Computed values

At the r2SCAN level, Mg2ZrTiO6 in R3 (+1.2% (11-20) biaxial strain) (remark: doubtful) shows an effective mass of electrons of 4.13 m_0.